Simulation summary

[PBEsol] clean Ti-terminated TiN(111) surface with an adsorbed Mn_4 cluster, most stable isomer lying flat on the surface (remark: the slab's magnetism may be an artefact): closest Mn···Mn contact within the cluster = 2.58 Å, distance to the nearest surface Ti atom = 2.53 Å, total Bader charge of the cluster = -1.82 e, sum of the Hirshfeld spin moments of the cluster atoms = 14.1 μ_B, adhesion energy of the cluster to the support, without cluster relaxation energy (positive = attractive) = 10.60 eV